Simulation summary

Crystal  Space group  System  Functional  Remark  Result
Ba$_4$PdP$_2$  I-42d  Ir$_{\mathrm{Pd}}$ defect, 1 in 4  GGA-PBEsol  doubtful  total spin magnetic moment of the cell 0.466 μB; largest local magnetic moment (spin contribution) 0.044 μB
Zr$_2$Nb$_3$Fe  R-3m  Mn$_{\mathrm{Nb}}$ defect, 1 in 12  GGA-PBEsol  doubtful  total spin magnetic moment of the cell 0.821 μB; largest local magnetic moment (spin contribution) 1.092 μB
Ge  P4$_2$/mnm  neutral V$_{\mathrm{Ge}}$ defect (site 1 of 2), 48-atom cell  HSE  doubtful: the k-mesh, or the interpolation on it, may be too coarse  total spin magnetic moment of the cell 0.000 μB; largest local magnetic moment (spin contribution) 0.000 μB
CrAs$_2$  Pnn2  neutral Cr$_{\mathrm{As}}$ defect, 36-atom cell  SCAN+rVV10  -  total spin magnetic moment of the cell 1 μB; largest local magnetic moment (spin contribution) 2.906 μB
MgV$_2$O$_6$  C2/m  P$_{\mathrm{O}}$ defect (5-fold site), 1 in 36  r²SCAN  -  total spin magnetic moment of the cell 1 μB; largest local magnetic moment (spin contribution) 0.833 μB
U2SiGeO7N  P1  far pair  r²SCAN  -  total spin magnetic moment of the cell 6 μB; largest local magnetic moment (spin contribution) 1.575 μB
In$_3$Ga$_5$N$_8$  Pm  neutral V$_{\mathrm{In}}$ defect (site 1 of 3), 32-atom cell  r²SCAN  -  total spin magnetic moment of the cell 3 μB; largest local magnetic moment (spin contribution) 0.673 μB
Mg2Cd2HgS5  P1  Cu substituting for Mg (site 2 of 2), 1 in 6  GGA-PBEsol  doubtful  total spin magnetic moment of the cell 0.088 μB; largest local magnetic moment (spin contribution) 0.029 μB
monoclinic Ba$_2$MgSi$_2$O$_7$  -  Fe$_{\mathrm{Si}}$ defect, 1 in 8  r2SCAN+rVV10  -  total spin magnetic moment of the cell 4 μB; largest local magnetic moment (spin contribution) 2.945 μB
SrZn$_2$F$_6$  P-31m  neutral V$_{\mathrm{F}}$ defect, 27-atom cell  r2SCAN+D4  -  total spin magnetic moment of the cell 1 μB; largest local magnetic moment (spin contribution) 0.082 μB
GeNO$_2$  Pm  As$_{\mathrm{Ge}}$ defect (site 2 of 2), 1 in 8  TM  -  total spin magnetic moment of the cell 1 μB; largest local magnetic moment (spin contribution) 0.207 μB
Ba$_3$Sc$_2$Bi$_4$  C2/m  neutral Sc$_{\mathrm{Bi}}$ defect (3-fold site), 27-atom cell  r2SCAN+rVV10  -  total spin magnetic moment of the cell 4 μB; largest local magnetic moment (spin contribution) 0.932 μB
tetragonal GeO$_2$  -  W$_{\mathrm{Ge}}$ defect, 1 in 16  GGA-PBEsol  doubtful  total spin magnetic moment of the cell 0.361 μB; largest local magnetic moment (spin contribution) 0.142 μB
AcFI$_2$  -  Te$_{\mathrm{I}}$ defect in a sheet, 1 in 18  HISS  -  total spin magnetic moment of the cell 1 μB; largest local magnetic moment (spin contribution) 0.731 μB
SrGeV$_2$O$_8$  P-3  neutral Ge$_{\mathrm{V}}$ defect, 36-atom cell  MS1  -  total spin magnetic moment of the cell 0.998 μB; largest local magnetic moment (spin contribution) 0.523 μB
AuBe5-type UNi$_5$  -  Pd$_{\mathrm{Ni}}$ defect (16-fold site), 1 in 20  LDA  doubtful  total spin magnetic moment of the cell 0.171 μB; largest local magnetic moment (spin contribution) 0.028 μB
Hf$_2$Fe$_3$Sn  P6$_3$/mmc  neutral V$_{\mathrm{Fe}}$ defect, 36-atom cell  r²SCAN  doubtful  total spin magnetic moment of the cell 26.96 μB
RaB$_2$SnO$_6$  R-3  P$_{\mathrm{O}}$ defect, 1 in 18  r²SCAN  doubtful: the cell isn't fully relaxed  total spin magnetic moment of the cell 1 μB; largest local magnetic moment (spin contribution) 0.317 μB
Zn$_2$In$_3$AlO$_8$  R-3m  Pb$_{\mathrm{In}}$ defect, 1 in 6  LDA  doubtful  total spin magnetic moment of the cell 0.116 μB; largest local magnetic moment (spin contribution) 0.053 μB
La$_3$SbO$_7$  Cmcm  neutral H$_{\mathrm{i}}$ defect, 44-atom cell  r²SCAN  doubtful: the cell isn't fully relaxed  total spin magnetic moment of the cell 1 μB; largest local magnetic moment (spin contribution) 0.165 μB
Ba$_2$OsH$_6$  Fm-3m  neutral V$_{\mathrm{Os}}$ defect, 36-atom cell  LDA  -  total spin magnetic moment of the cell 2 μB; largest local magnetic moment (spin contribution) 0.457 μB
double perovskite NaMgLaTeO$_6$  -  vanadium substituting for Te, 1 in 4  GGA-PBEsol  -  total spin magnetic moment of the cell 0.922 μB; largest local magnetic moment (spin contribution) 0.180 μB
tetragonal CaCl$_2$  -  In$_{\mathrm{Ca}}$ defect, 1 in 8  rVV10  doubtful  total spin magnetic moment of the cell 0.322 μB; largest local magnetic moment (spin contribution) 0.130 μB
Zn$_2$Ti$_3$O$_8$  C2/m  neutral V$_{\mathrm{Ti}}$ defect (site 1 of 2), 26-atom cell  B3PW91  -  total spin magnetic moment of the cell 4 μB; largest local magnetic moment (spin contribution) 0.614 μB